| Compound | Symmetry | System | Theory | Remark | Result |
|---|---|---|---|---|---|
| ZrTa3Al2C2 | P3m1 | (11-20) surface, film thickness 7.8 Å | HISS | - | vacuum work function 3.42 eV |
| Y2AuZn7 | P-4m2 | neutral Zn vacancy (site 4 of 5), 30-atom cell | r²SCAN | - | electronic DOS in a window of about ±0.4 eV centered on the Fermi energy 0.506 states/eV per atom |
| Ti2Pd2InBi | I-42d | (110) surface, film thickness 6.6 Å | WC | doubtful: it includes the strain energy of another functional's geometry | specific surface energy 1.60 J/m2 |
| Pb4Sn4S2Te3Se3 | P2/m | - | r²SCAN | doubtful: the cell and its end members may not have kept one structure | mixing energy relative to Pb2Sn2SSe3 and Pb2Sn2STe3 in the R-3m structure 22.03 meV per atom |